Computed values

compound	symmetry	method	result
Pd1 Si2 Ta5	I4/mcm, no. 140	r2SCAN	net spin moment 0.0 Bohr magnetons per atom
Be2 H5 K1	P6mm, no. 183	HSE06	E$_{form}$ -0.2 eV per atom